Calculated properties

When Ta(CH<sub>3</sub>)(NH<sub>2</sub>)Cl<sub>2</sub>* dissociation to Ta(CH<sub>3</sub>)(NH)Cl<sub>2</sub>* + H* over ε-TaN(10-11) with N termination is calculated with harmonic transition-state theory on RPBE//rev-vdW-DF2, the log10(k<sub>f</sub>/s⁻¹) at 200 °C is 3.1, the log10(k<sub>f</sub>/s⁻¹) at 300 °C is 4.8, the log10(k<sub>f</sub>/s⁻¹) at 400 °C is 6.0 and the log10 of the site-normalized backward rate constant in s⁻¹ at unit coverages, 300 °C is -9.1.